When strontium aluminum hafnium oxide (Sr3Al2HfO8) in P-3m1 is calculated with r²SCAN, the electron eff. mass (ab plane) is 0.45 m₀ and the m_e* along c is 0.54 m₀.